ordered Mg0.5Cd0.5Ag (No. 123) by PBEsol (remark: doubtful: the cell and its end members may not have kept one structure) → energy of mixing from MgAg and CdAg in the Pm-3m structure -12.94 meV/atom